Simulation summary

phonons alone in r2SCAN, at 300 K gives Li3P2 (I4/mmm) a r2SCAN electron mean free path at 300 K of 5.3 nm.